Computed values

We ran r2SCAN+rVV10 on RbYCdO3 [Cmcm, no. 63] and found that its volume is 18.8 Å³/atom.

We ran r2SCAN+rVV10 on HgTi2N2Cl4 [P21/c, no. 14] and found that its energy of formation is -1.52 eV/atom.

We ran HSE06 on CdAlCl4 [P-3] and found that its computed band gap is 3.77 eV.

We ran r2SCAN on Sr2Sb2O2Se3 [C2/c, no. 15] and found that its density is 5.06 g/cm³, its energy above competing phases is -23 meV/atom and its cohesive energy is 4.12 eV/atom.